Computed values

compound & symmetry & case & method & remark & result & experiment \\
\hline
Al3NPAs & P3m1 & - & CHGNet 0.3.0+D3(BJ) (machine-learned potential) & doubtful: it relaxed to a cell whose proportions differ from the given one's by over 8% & mean atomic volume 16.9 Å³/atom & - \\
WS2 & - & sheet, +0.75% biaxial strain in its plane & Stillinger-Weber (force field) & - & lowest zone-centre optic mode frequency (negative when imaginary) 276.5 cm^-1 & - \\
ZrWO4 & Pc & - & SevenNet-l3i5 (machine-learned potential) & - & bulk elastic modulus 206 GPa & - \\
ZnSe & I-4m2 & in the unit cell of MnSe & MACE-MPA-0+D3(BJ) (machine-learned potential) & doubtful & bulk elastic modulus 37 GPa & unstrained ZnSe (zincblende, F-43m): bulk modulus 62.4 GPa \\
CaC2-type SrC2 & - & - & DFT-r2SCAN & - & elastic constant C11 90.51 GPa; elastic constant C12 31.73 GPa; elastic constant C13 14.55 GPa; elastic constant C33 186.4 GPa; elastic constant C44 -0.45 GPa & - \\
Fe4SnGe7 & Amm2 & -2% biaxial strain parallel to (100) & DFT-PBEsol & - & mean atomic volume 14.0 Å³/atom & - \\
ScIn3N4 & P3m1 & - & DFT-PBEsol & - & mean atomic volume 15.1 Å³/atom & - \\
NaFeO2 & C2/m & - & PBEsol+U & doubtful & hole effective mass (harmonic mean over directions) 1.179 mₑ & - \\
MoN & P63/mmc & +1% biaxial strain in the (0001) plane & rSCAN & doubtful: it includes the strain energy of another functional's geometry & E(ε) − E(0) -0.665 meV atom⁻¹ & - \\
NaLiVO2 & Cm & - & DFT-PBE & - & mean atomic volume 12.5 Å³/atom & - \\
Pb2SeTe & R-3m & - & DFT-r2SCAN & - & ΔE_f -0.59 eV per atom & - \\
ScSn3Ge4 & Pm-3m & - & MACE-MPA-0 (machine-learned potential) & - & bulk elastic modulus 59 GPa & - \\